DFT results

BN (Fmm2) by rev-vdW-DF2 => directionally averaged hole effective mass (harmonic mean) 0.927 m_0